Relaxed structures from a DFT study of Zn at the Σ3 (112)[1-10] symmetric tilt grain boundary in fcc Ir

They can include metastable forms and reference structures, such as a clean host or a free molecule. Learned potentials proposed many of the starting structures, and made any amorphous part.

A periodic cell (127 Ir and 1 Zn atoms), relaxed in r2SCAN with the first 16 atoms held:
128
Lattice="5.4376 6.6597 0 -5.4376 6.6597 0 0 0 25.5687" pbc="T T T"
Ir -0.68 1.606 0.54
Ir -3.399 8.266 0.54
Ir -0.68 8.266 0.54
Ir 2.039 8.266 0.54
Ir -4.758 6.097 1.374
Ir -2.039 6.097 1.374
Ir 0.68 6.098 1.374
Ir 3.399 6.097 1.374
Ir -2.039 2.767 24.195
Ir 0.68 2.768 24.195
Ir -2.039 9.427 24.195
Ir 0.68 9.427 24.195
Ir -3.399 4.936 25.029
Ir -0.68 4.936 25.029
Ir 2.039 4.936 25.029
Ir -0.68 11.596 25.029
Ir -0.681 3.862 2.01
Ir 2.038 3.861 2.009
Ir -0.68 10.522 2.009
Ir 2.039 10.521 2.009
Ir 0.681 1.666 2.84
Ir -2.037 8.322 2.84
Ir 0.683 8.326 2.84
Ir 3.401 8.32 2.839
Ir -3.403 6.097 3.703
Ir -0.679 6.097 3.704
Ir 2.039 6.098 3.695
Ir 4.754 6.097 3.695
Ir -2.041 3.877 4.391
Ir 0.678 3.88 4.39
Ir -2.04 10.541 4.395
Ir 0.678 10.539 4.391
Ir -0.682 1.67 5.219
Ir -3.4 8.333 5.212
Ir -0.682 8.332 5.212
Ir 2.038 8.33 5.219
Ir -4.754 6.118 6.022
Ir -2.041 6.127 6.037
Ir 0.671 6.118 6.022
Ir 3.397 6.12 6.039
Ir -0.681 3.886 6.746
Ir 2.04 3.886 6.743
Ir -0.685 10.546 6.743
Ir 2.037 10.546 6.747
Ir 0.675 1.67 7.568
Ir -2.041 8.332 7.57
Ir 0.68 8.329 7.568
Ir 3.396 8.325 7.58
Ir -3.405 6.124 8.381
Ir -0.678 6.124 8.381
Ir 2.038 6.113 8.381
Ir 4.754 6.113 8.381
Ir -2.042 3.906 9.082
Ir 0.687 3.912 9.085
Ir -2.042 10.566 9.078
Ir 0.667 10.572 9.085
Ir -0.679 1.682 9.939
Ir -3.407 8.338 9.939
Ir -0.684 8.339 9.938
Ir 2.027 8.341 9.94
Ir -4.746 6.135 10.759
Ir -2.043 6.142 10.777
Ir 0.661 6.136 10.76
Zn 3.395 6.182 10.866
Ir -0.681 3.905 11.4
Ir 2.026 3.904 11.405
Ir -0.675 10.563 11.406
Ir 2.033 10.564 11.401
Ir 0.669 1.739 12.241
Ir -2.043 8.403 12.236
Ir 0.682 8.399 12.241
Ir 3.395 8.429 12.266
Ir -2.044 5.043 13.325
Ir 0.681 5.044 13.324
Ir 3.394 4.999 13.344
Ir 0.669 11.704 13.324
Ir -3.403 7.212 14.149
Ir -0.683 7.212 14.148
Ir 2.039 7.206 14.143
Ir 4.75 7.205 14.143
Ir -2.042 2.79 14.806
Ir 0.673 2.784 14.794
Ir -2.043 9.435 14.816
Ir 0.679 9.444 14.794
Ir -3.404 4.988 15.625
Ir -0.684 4.989 15.625
Ir 2.033 4.988 15.634
Ir -0.683 11.649 15.635
Ir -4.76 7.217 16.477
Ir -2.041 7.22 16.474
Ir 0.677 7.217 16.476
Ir 3.396 7.218 16.473
Ir -0.683 2.775 17.182
Ir 2.035 2.773 17.186
Ir -0.68 9.433 17.186
Ir 2.037 9.435 17.182
Ir -2.041 4.988 18.001
Ir 0.677 4.987 18.003
Ir 3.397 4.987 18.002
Ir 0.678 11.646 18.004
Ir -3.401 7.2 18.817
Ir -0.682 7.2 18.816
Ir 2.035 7.2 18.817
Ir 4.756 7.2 18.816
Ir -2.041 2.776 19.534
Ir 0.676 2.777 19.535
Ir -2.041 9.437 19.535
Ir 0.68 9.437 19.535
Ir -3.401 4.991 20.353
Ir -0.682 4.991 20.353
Ir 2.037 4.992 20.353
Ir -0.683 11.651 20.353
Ir -4.759 7.204 21.171
Ir -2.04 7.204 21.17
Ir 0.678 7.204 21.171
Ir 3.397 7.204 21.171
Ir -0.682 2.76 21.872
Ir 2.037 2.76 21.872
Ir -0.681 9.42 21.872
Ir 2.038 9.42 21.872
Ir -2.039 4.991 22.727
Ir 0.679 4.991 22.727
Ir 3.399 4.992 22.727
Ir 0.681 11.65 22.727
Ir -3.4 7.19 23.558
Ir -0.681 7.19 23.558
Ir 2.038 7.189 23.558
Ir 4.757 7.19 23.558

A periodic cell (127 Ir and 1 Zn atoms), relaxed in r2SCAN with the first 16 atoms held:
128
Lattice="5.4376 6.6597 0 -5.4376 6.6597 0 0 0 25.5687" pbc="T T T"
Ir -0.68 1.606 0.54
Ir -3.399 8.266 0.54
Ir -0.68 8.266 0.54
Ir 2.039 8.266 0.54
Ir -4.758 6.097 1.374
Ir -2.039 6.097 1.374
Ir 0.68 6.098 1.374
Ir 3.399 6.097 1.374
Ir -2.039 2.767 24.195
Ir 0.68 2.768 24.195
Ir -2.039 9.427 24.195
Ir 0.68 9.427 24.195
Ir -3.399 4.936 25.029
Ir -0.68 4.936 25.029
Ir 2.039 4.936 25.029
Ir -0.68 11.596 25.029
Ir -0.678 3.861 2.025
Ir 2.04 3.86 2.007
Ir -0.682 10.519 2.007
Ir 2.036 10.52 2.026
Ir 0.681 1.66 2.84
Ir -2.037 8.326 2.845
Ir 0.682 8.319 2.84
Ir 3.4 8.32 2.845
Ir -3.401 6.098 3.697
Ir -0.68 6.098 3.696
Ir 2.039 6.093 3.704
Ir 4.755 6.094 3.703
Ir -2.041 3.885 4.4
Ir 0.674 3.876 4.39
Ir -2.04 10.539 4.401
Ir 0.683 10.536 4.39
Ir -0.681 1.666 5.22
Ir -3.397 8.328 5.217
Ir -0.685 8.328 5.217
Ir 2.036 8.326 5.221
Ir -4.76 6.116 6.041
Ir -2.041 6.107 6.031
Ir 0.678 6.115 6.041
Ir 3.396 6.099 6.051
Ir -0.681 3.879 6.747
Ir 2.025 3.874 6.749
Ir 2.035 10.539 6.748
Ir -0.67 10.533 6.75
Ir 0.688 1.679 7.567
Ir -2.042 8.326 7.568
Ir 0.666 8.338 7.567
Ir 3.396 8.319 7.571
Ir -3.403 6.117 8.387
Ir -0.68 6.117 8.388
Ir 2.035 6.116 8.395
Ir 4.756 6.115 8.396
Ir -2.041 3.896 9.088
Ir 0.65 3.901 9.087
Zn -2.042 10.553 9.08
Ir 0.705 10.561 9.088
Ir -0.685 1.668 9.947
Ir -3.408 8.32 9.94
Ir -0.682 8.318 9.941
Ir 2.034 8.328 9.947
Ir -4.768 6.128 10.768
Ir -2.042 6.132 10.768
Ir 0.684 6.128 10.768
Ir 3.396 6.146 10.783
Ir -0.679 3.888 11.416
Ir 2.041 3.904 11.396
Ir 2.03 10.548 11.416
Ir -0.689 10.563 11.396
Ir 0.676 1.728 12.242
Ir -2.042 8.395 12.231
Ir 0.677 8.386 12.242
Ir 3.395 8.39 12.243
Ir -2.044 5.059 13.319
Ir 0.677 5.057 13.317
Ir 3.394 5.059 13.31
Ir 0.673 11.715 13.318
Ir -0.682 7.222 14.15
Ir -3.404 7.221 14.15
Ir 2.038 7.226 14.157
Ir 4.752 7.227 14.157
Ir -2.042 2.802 14.787
Ir 0.678 2.802 14.792
Ir -2.042 9.46 14.788
Ir 0.675 9.462 14.793
Ir -3.403 4.998 15.621
Ir -0.684 4.999 15.62
Ir 2.035 4.998 15.62
Ir -0.684 11.657 15.62
Ir -4.76 7.228 16.477
Ir -2.042 7.226 16.477
Ir 0.677 7.227 16.477
Ir 3.396 7.227 16.478
Ir -0.683 2.784 17.178
Ir 2.037 2.783 17.176
Ir -0.684 9.443 17.176
Ir 2.036 9.444 17.178
Ir -2.041 4.995 17.999
Ir 0.678 4.995 17.996
Ir 3.397 4.996 17.996
Ir 0.678 11.655 17.997
Ir -3.401 7.207 18.817
Ir -0.682 7.207 18.817
Ir 2.037 7.208 18.817
Ir 4.755 7.208 18.817
Ir -2.041 2.785 19.53
Ir 0.678 2.784 19.531
Ir -2.041 9.444 19.53
Ir 0.678 9.444 19.531
Ir -3.401 4.996 20.349
Ir -0.681 4.996 20.35
Ir 2.038 4.996 20.35
Ir -0.682 11.656 20.35
Ir -4.76 7.208 21.17
Ir -2.041 7.207 21.171
Ir 0.678 7.208 21.171
Ir 3.397 7.208 21.171
Ir -0.681 2.764 21.869
Ir 2.038 2.764 21.869
Ir -0.681 9.423 21.869
Ir 2.038 9.424 21.869
Ir -2.039 4.992 22.727
Ir 0.68 4.994 22.725
Ir 3.399 4.992 22.726
Ir 0.68 11.653 22.725
Ir -3.4 7.191 23.556
Ir -0.68 7.191 23.557
Ir 2.039 7.191 23.557
Ir 4.757 7.191 23.557

A periodic cell (127 Ir and 1 Zn atoms), relaxed in r2SCAN with the first 16 atoms held:
128
Lattice="5.4376 6.6597 0 -5.4376 6.6597 0 0 0 25.5687" pbc="T T T"
Ir -0.68 1.606 0.54
Ir -3.399 8.266 0.54
Ir -0.68 8.266 0.54
Ir 2.039 8.266 0.54
Ir -4.758 6.097 1.374
Ir -2.039 6.097 1.374
Ir 0.68 6.098 1.374
Ir 3.399 6.097 1.374
Ir -2.039 2.767 24.195
Ir 0.68 2.768 24.195
Ir -2.039 9.427 24.195
Ir 0.68 9.427 24.195
Ir -3.399 4.936 25.029
Ir -0.68 4.936 25.029
Ir 2.039 4.936 25.029
Ir -0.68 11.596 25.029
Ir -0.679 3.859 2.01
Ir 2.039 3.859 2.01
Ir -0.681 10.519 2.011
Ir 2.038 10.519 2.011
Ir 0.681 1.66 2.843
Ir -2.037 8.322 2.842
Ir 0.682 8.32 2.843
Ir 3.4 8.322 2.841
Ir -3.4 6.091 3.697
Ir -0.681 6.092 3.698
Ir 2.04 6.094 3.697
Ir 4.754 6.094 3.697
Ir -2.04 3.873 4.393
Ir 0.679 3.876 4.393
Ir -2.04 10.533 4.391
Ir 0.679 10.536 4.394
Ir -0.677 1.661 5.225
Ir -3.398 8.322 5.214
Ir -0.683 8.323 5.214
Ir 2.033 8.32 5.225
Ir -4.762 6.106 6.03
Ir -2.041 6.109 6.034
Ir 0.68 6.106 6.031
Ir 3.397 6.107 6.037
Ir -0.681 3.875 6.741
Ir 2.036 10.534 6.741
Ir 2.038 3.872 6.752
Ir -0.684 10.531 6.751
Ir 0.675 1.656 7.567
Ir -2.042 8.322 7.567
Ir 0.678 8.316 7.567
Ir 3.396 8.33 7.565
Ir -3.397 6.107 8.384
Ir -0.687 6.107 8.384
Ir 2.034 6.109 8.39
Ir 4.758 6.109 8.39
Ir -2.041 3.886 9.082
Ir 0.68 3.886 9.082
Ir -2.042 10.543 9.102
Ir 0.675 10.546 9.082
Ir -0.685 1.669 9.941
Ir -3.416 8.311 9.939
Ir -0.673 8.311 9.939
Ir 2.033 8.329 9.94
Ir -2.042 6.092 10.715
Ir -4.751 6.135 10.774
Ir 0.667 6.134 10.774
Ir 3.396 6.121 10.77
Ir -0.677 3.891 11.414
Ir 2.034 3.894 11.407
Ir -0.682 10.553 11.406
Ir 2.029 10.551 11.413
Ir 0.652 1.726 12.241
Ir 0.701 8.386 12.24
Ir 3.395 8.381 12.245
Zn -2.043 8.395 12.262
Ir 3.394 5.041 13.33
Ir -2.044 5.085 13.315
Ir 0.676 5.064 13.325
Ir 0.674 11.724 13.325
Ir -3.41 7.247 14.157
Ir -0.676 7.246 14.157
Ir 2.03 7.224 14.161
Ir 4.759 7.224 14.161
Ir -2.042 2.81 14.79
Ir 0.678 2.808 14.782
Ir 0.675 9.466 14.782
Ir -2.042 9.472 14.873
Ir -3.399 5.003 15.623
Ir -0.689 5.003 15.624
Ir 2.031 5.003 15.63
Ir -0.681 11.663 15.63
Ir -4.76 7.231 16.484
Ir -2.041 7.243 16.466
Ir 0.676 7.231 16.484
Ir 3.396 7.233 16.48
Ir -0.683 2.791 17.177
Ir 2.031 2.787 17.197
Ir -0.677 9.446 17.197
Ir 2.037 9.451 17.176
Ir -2.042 5.001 17.999
Ir 0.674 5 18.004
Ir 3.396 5.001 18.002
Ir 0.681 11.66 18.004
Ir -3.399 7.21 18.821
Ir -0.683 7.21 18.822
Ir 2.034 7.213 18.813
Ir 4.758 7.213 18.812
Ir -2.041 2.785 19.534
Ir 0.676 2.788 19.534
Ir -2.041 9.447 19.539
Ir 0.68 9.448 19.533
Ir -3.4 4.998 20.352
Ir -0.683 4.999 20.352
Ir 2.038 5.002 20.353
Ir -0.683 11.662 20.353
Ir -4.76 7.211 21.17
Ir -2.04 7.21 21.175
Ir 0.679 7.211 21.17
Ir 3.397 7.211 21.172
Ir -0.683 2.766 21.874
Ir 2.036 2.767 21.87
Ir -0.68 9.427 21.87
Ir 2.039 9.425 21.873
Ir -2.039 4.995 22.727
Ir 0.68 4.994 22.728
Ir 3.399 4.995 22.727
Ir 0.68 11.653 22.727
Ir -3.4 7.191 23.559
Ir -0.68 7.191 23.559
Ir 2.039 7.192 23.557
Ir 4.757 7.192 23.558

A periodic cell (127 Ir and 1 Zn atoms), relaxed in r2SCAN with the first 16 atoms held:
128
Lattice="5.4376 6.6597 0 -5.4376 6.6597 0 0 0 25.5687" pbc="T T T"
Ir -0.68 1.606 0.54
Ir -3.399 8.266 0.54
Ir -0.68 8.266 0.54
Ir 2.039 8.266 0.54
Ir -4.758 6.097 1.374
Ir -2.039 6.097 1.374
Ir 0.68 6.098 1.374
Ir 3.399 6.097 1.374
Ir -2.039 2.767 24.195
Ir 0.68 2.768 24.195
Ir -2.039 9.427 24.195
Ir 0.68 9.427 24.195
Ir -3.399 4.936 25.029
Ir -0.68 4.936 25.029
Ir 2.039 4.936 25.029
Ir -0.68 11.596 25.029
Ir -0.68 3.86 2.015
Ir 2.039 3.86 2.015
Ir -0.68 10.52 2.011
Ir 2.038 10.52 2.015
Ir 0.681 1.662 2.843
Ir -2.036 8.321 2.843
Ir 0.681 8.321 2.843
Ir 3.401 8.322 2.843
Ir -3.402 6.094 3.699
Ir -0.681 6.09 3.697
Ir 2.039 6.094 3.7
Ir 4.757 6.088 3.701
Ir -2.046 3.875 4.407
Ir 0.683 3.875 4.407
Ir -2.04 10.533 4.396
Ir 0.677 10.533 4.397
Ir -0.682 1.662 5.219
Ir -3.401 8.32 5.217
Ir -0.682 8.324 5.225
Ir 2.038 8.32 5.217
Ir -4.761 6.107 6.041
Ir -2.042 6.11 6.033
Ir 0.679 6.11 6.033
Ir 3.397 6.107 6.041
Ir 2.035 3.875 6.749
Ir 2.038 10.534 6.749
Ir -0.682 3.883 6.759
Ir -0.682 10.536 6.765
Ir 0.677 1.66 7.568
Ir -2.039 8.323 7.569
Ir 0.674 8.323 7.569
Ir 3.395 8.32 7.568
Ir -3.404 6.107 8.398
Ir -0.682 6.099 8.387
Ir 2.039 6.107 8.399
Ir 4.755 6.092 8.411
Ir -2.044 3.892 9.085
Ir 0.679 3.891 9.085
Ir -2.05 10.542 9.11
Ir 0.684 10.543 9.109
Ir -0.685 1.658 9.946
Ir -3.394 8.327 9.947
Ir -0.685 8.308 9.921
Ir 2.024 8.326 9.947
Ir -4.76 6.135 10.763
Ir -2.041 6.131 10.78
Ir 0.675 6.13 10.779
Ir 3.394 6.135 10.764
Ir -0.684 3.894 11.416
Ir 1.997 3.878 11.414
Zn -0.683 10.532 11.435
Ir 2.073 10.538 11.415
Ir -2.058 8.397 12.23
Ir 0.691 8.395 12.229
Ir 0.674 1.722 12.251
Ir 3.397 8.381 12.251
Ir -2.052 5.065 13.324
Ir 0.683 5.065 13.325
Ir 3.394 5.067 13.311
Ir 0.675 11.726 13.312
Ir -0.683 7.237 14.135
Ir -3.393 7.229 14.156
Ir 2.026 7.229 14.157
Ir 4.753 7.212 14.15
Ir -2.042 2.808 14.791
Ir 0.675 2.808 14.79
Ir -2.044 9.459 14.786
Ir 0.678 9.459 14.787
Ir -3.402 5 15.621
Ir -0.684 5.003 15.62
Ir 2.034 5 15.621
Ir -0.684 11.655 15.604
Ir -4.758 7.228 16.472
Ir -2.04 7.233 16.481
Ir 0.675 7.233 16.48
Ir 3.393 7.228 16.472
Ir -0.682 2.784 17.174
Ir 2.036 2.785 17.178
Ir -0.683 9.449 17.174
Ir 2.036 9.444 17.178
Ir -2.044 4.997 17.99
Ir 0.681 4.997 17.99
Ir 3.398 4.997 17.995
Ir 0.676 11.656 17.995
Ir -3.402 7.21 18.815
Ir -0.682 7.208 18.818
Ir 2.037 7.21 18.815
Ir 4.755 7.209 18.813
Ir -2.04 2.786 19.53
Ir 0.677 2.786 19.53
Ir -2.041 9.445 19.53
Ir 0.678 9.445 19.53
Ir -3.4 4.997 20.349
Ir -0.682 4.998 20.347
Ir 2.036 4.997 20.349
Ir -0.681 11.657 20.348
Ir -4.759 7.209 21.168
Ir -2.04 7.209 21.169
Ir 0.678 7.209 21.169
Ir 3.396 7.208 21.168
Ir -0.681 2.765 21.868
Ir 2.038 2.765 21.869
Ir -0.682 9.424 21.869
Ir 2.037 9.425 21.869
Ir -2.04 4.993 22.726
Ir 0.682 4.993 22.725
Ir 3.4 4.994 22.726
Ir 0.68 11.653 22.725
Ir -3.4 7.192 23.556
Ir -0.681 7.191 23.557
Ir 2.039 7.191 23.556
Ir 4.757 7.191 23.557

A periodic cell (127 Ir and 1 Zn atoms), relaxed in r2SCAN with the first 16 atoms held:
128
Lattice="5.4376 6.6597 0 -5.4376 6.6597 0 0 0 25.5687" pbc="T T T"
Ir -0.68 1.606 0.54
Ir -3.399 8.266 0.54
Ir -0.68 8.266 0.54
Ir 2.039 8.266 0.54
Ir -4.758 6.097 1.374
Ir -2.039 6.097 1.374
Ir 0.68 6.098 1.374
Ir 3.399 6.097 1.374
Ir -2.039 2.767 24.195
Ir 0.68 2.768 24.195
Ir -2.039 9.427 24.195
Ir 0.68 9.427 24.195
Ir -3.399 4.936 25.029
Ir -0.68 4.936 25.029
Ir 2.039 4.936 25.029
Ir -0.68 11.596 25.029
Ir -0.68 3.86 2.01
Ir 2.038 3.861 2.01
Ir -0.68 10.518 2.007
Ir 2.038 10.521 2.011
Ir 0.685 1.661 2.846
Ir -2.036 8.321 2.839
Ir 0.681 8.322 2.84
Ir 3.397 8.321 2.845
Ir -3.401 6.092 3.697
Ir -0.681 6.095 3.701
Ir 2.038 6.093 3.698
Ir 4.757 6.096 3.7
Ir -2.04 3.879 4.391
Ir 0.678 3.879 4.391
Ir -2.039 10.536 4.396
Ir 0.677 10.537 4.396
Ir -0.682 1.673 5.219
Ir -3.402 8.326 5.209
Ir -0.682 8.326 5.218
Ir 2.04 8.326 5.21
Ir -4.757 6.112 6.036
Ir -2.038 6.114 6.033
Ir 0.675 6.114 6.032
Ir 3.394 6.113 6.037
Ir 2.036 3.879 6.749
Ir 2.038 10.538 6.749
Ir -0.682 3.874 6.752
Ir -0.682 10.531 6.763
Ir 0.68 1.665 7.563
Ir -2.053 8.32 7.565
Ir 0.689 8.321 7.565
Ir 3.394 8.324 7.564
Ir -3.385 6.121 8.388
Ir -0.682 6.114 8.404
Ir 2.021 6.122 8.389
Ir 4.756 6.11 8.397
Ir -2.044 3.895 9.086
Ir 0.68 3.896 9.086
Ir -2.045 10.558 9.085
Ir 0.68 10.557 9.086
Ir -0.685 1.666 9.943
Ir -3.421 8.32 9.941
Zn -0.684 8.317 9.898
Ir 2.051 8.32 9.941
Ir -4.762 6.125 10.775
Ir -2.058 6.118 10.771
Ir 0.692 6.117 10.769
Ir 3.398 6.125 10.775
Ir -0.683 3.892 11.404
Ir 2.051 3.879 11.411
Ir -0.683 10.525 11.414
Ir 2.021 10.539 11.41
Ir 0.678 1.718 12.246
Ir -2.048 8.382 12.223
Ir 0.683 8.381 12.223
Ir 3.393 8.378 12.246
Ir -2.041 5.054 13.32
Ir 0.673 5.054 13.32
Ir 3.398 5.051 13.327
Ir 0.672 11.71 13.327
Ir -0.683 7.23 14.138
Ir -3.394 7.226 14.155
Ir 2.028 7.226 14.155
Ir 4.754 7.217 14.156
Ir -2.044 2.8 14.794
Ir 0.678 2.8 14.794
Ir -2.04 9.463 14.804
Ir 0.675 9.463 14.805
Ir -3.402 5.001 15.621
Ir -0.685 5.001 15.621
Ir 2.033 5.001 15.621
Ir -0.684 11.662 15.628
Ir -4.759 7.229 16.478
Ir -2.041 7.23 16.477
Ir 0.677 7.23 16.477
Ir 3.395 7.228 16.478
Ir -0.682 2.784 17.178
Ir 2.035 2.786 17.18
Ir -0.683 9.443 17.182
Ir 2.038 9.446 17.18
Ir -2.041 4.997 17.998
Ir 0.678 4.997 17.998
Ir 3.396 4.996 18.001
Ir 0.679 11.656 18
Ir -3.4 7.209 18.817
Ir -0.682 7.207 18.819
Ir 2.037 7.209 18.817
Ir 4.755 7.209 18.818
Ir -2.04 2.785 19.532
Ir 0.678 2.785 19.532
Ir -2.04 9.444 19.531
Ir 0.677 9.445 19.531
Ir -3.4 4.997 20.352
Ir -0.682 4.997 20.351
Ir 2.037 4.997 20.352
Ir -0.682 11.657 20.352
Ir -4.759 7.209 21.17
Ir -2.041 7.209 21.172
Ir 0.679 7.209 21.172
Ir 3.396 7.209 21.17
Ir -0.681 2.765 21.87
Ir 2.037 2.765 21.871
Ir -0.681 9.425 21.87
Ir 2.039 9.426 21.87
Ir -2.039 4.993 22.727
Ir 0.68 4.994 22.727
Ir 3.4 4.994 22.727
Ir 0.68 11.654 22.727
Ir -3.4 7.191 23.557
Ir -0.681 7.191 23.558
Ir 2.038 7.19 23.558
Ir 4.757 7.191 23.558

A slab (128 Ir and 1 Zn atoms), relaxed in r2SCAN with the first 16 atoms held:
129
Lattice="5.4376 6.6597 0 -5.4376 6.6597 0 0 0 37.24" pbc="T T F"
Ir -2.042 2.775 17.245
Ir 0.677 2.776 17.245
Ir -2.042 9.435 17.245
Ir 0.677 9.435 17.245
Ir -3.402 4.942 18.081
Ir -0.683 4.942 18.081
Ir 2.036 4.942 18.081
Ir -0.683 11.602 18.081
Ir -0.683 1.612 19.157
Ir -3.402 8.273 19.157
Ir -0.683 8.272 19.157
Ir 2.036 8.272 19.157
Ir -4.761 6.105 19.993
Ir -2.042 6.105 19.993
Ir 0.677 6.106 19.993
Ir 3.396 6.105 19.993
Zn 2.034 2.975 5.733
Ir -2.048 5.094 6.488
Ir 0.668 5.08 6.474
Ir 3.398 5.079 6.474
Ir 0.676 11.754 6.488
Ir -3.403 7.239 7.144
Ir -0.675 7.218 7.2
Ir 2.033 7.216 7.197
Ir 4.741 7.217 7.2
Ir -2.055 2.767 7.841
Ir 0.684 9.426 7.841
Ir 0.631 2.761 7.874
Ir -2.002 9.422 7.875
Ir -3.405 4.986 8.718
Ir -0.69 4.983 8.709
Ir 2.032 4.99 8.716
Ir -0.683 11.643 8.71
Ir -4.759 7.242 9.51
Ir -2.051 7.242 9.511
Ir 0.669 7.238 9.518
Ir 3.395 7.239 9.518
Ir -0.692 2.787 10.241
Ir 2.033 2.787 10.236
Ir -0.678 9.446 10.242
Ir 2.034 9.441 10.239
Ir -2.045 4.99 11.049
Ir 0.675 4.991 11.041
Ir 3.394 4.991 11.041
Ir 0.676 11.651 11.048
Ir -3.404 7.21 11.844
Ir 2.034 7.211 11.848
Ir -0.685 7.208 11.851
Ir 4.753 7.208 11.85
Ir -2.046 2.784 12.59
Ir 0.674 2.787 12.587
Ir -2.041 9.447 12.587
Ir 0.679 9.444 12.591
Ir -3.404 5.006 13.406
Ir -0.685 5.004 13.408
Ir 2.034 5.005 13.408
Ir -0.685 11.664 13.408
Ir -4.761 7.215 14.212
Ir -2.043 7.215 14.212
Ir 0.675 7.214 14.211
Ir 3.397 7.215 14.211
Ir -0.683 2.771 14.919
Ir 2.035 2.77 14.918
Ir -0.684 9.431 14.919
Ir 2.035 9.43 14.923
Ir -2.042 5.003 15.781
Ir 0.677 5.003 15.781
Ir 3.396 5.003 15.78
Ir 0.678 11.663 15.782
Ir -3.402 7.197 16.607
Ir -0.683 7.197 16.605
Ir 2.036 7.196 16.607
Ir 4.755 7.197 16.605
Ir -0.683 3.867 20.628
Ir 2.036 3.867 20.629
Ir -0.683 10.527 20.629
Ir 2.036 10.527 20.628
Ir 0.677 1.673 21.456
Ir -2.042 8.333 21.456
Ir 0.677 8.333 21.456
Ir 3.396 8.333 21.456
Ir -3.402 6.101 22.32
Ir -0.683 6.102 22.32
Ir 2.035 6.101 22.32
Ir 4.754 6.101 22.32
Ir -2.043 3.885 23.021
Ir 0.676 3.885 23.021
Ir -2.042 10.545 23.022
Ir 0.676 10.545 23.022
Ir -0.685 1.677 23.828
Ir -3.404 8.337 23.828
Ir -0.685 8.337 23.828
Ir 2.034 8.337 23.829
Ir -4.762 6.118 24.653
Ir -2.043 6.118 24.653
Ir 0.676 6.118 24.653
Ir 3.395 6.118 24.653
Ir -0.684 3.882 25.384
Ir 2.034 3.882 25.384
Ir -0.685 10.541 25.384
Ir 2.034 10.541 25.384
Ir 0.675 1.663 26.196
Ir -2.044 8.322 26.196
Ir 0.675 8.322 26.196
Ir 3.394 8.322 26.196
Ir -3.404 6.117 27.006
Ir -0.685 6.117 27.006
Ir 2.033 6.117 27.006
Ir 4.752 6.117 27.006
Ir -2.045 3.912 27.709
Ir 0.674 3.913 27.709
Ir -2.045 10.572 27.709
Ir 0.673 10.572 27.709
Ir -0.686 1.655 28.522
Ir -3.405 8.315 28.522
Ir -0.686 8.315 28.522
Ir 2.032 8.315 28.522
Ir -4.763 6.099 29.401
Ir -2.045 6.098 29.401
Ir 0.674 6.098 29.402
Ir 3.393 6.098 29.402
Ir -0.685 3.899 30.027
Ir 2.034 3.899 30.027
Ir -0.685 10.559 30.027
Ir 2.034 10.559 30.027
Ir 0.674 1.769 30.743
Ir -2.045 8.429 30.743
Ir 0.674 8.428 30.743
Ir 3.393 8.429 30.743
